Simulation summary

1. TaN (P-6m2), He trapped at a vacancy of N, He next to 2 N and 4 Ta, including the vacancy's formation, He taken from He gas, removed N referred to the pure element: r2SCAN+rVV10 on rescaled r2SCAN geometries (remark: not checked against measurements) E_sol (no ZPE) 8.91 eV, energy of solution corrected for zero-point vibrations using r2SCAN frequencies 9.01 eV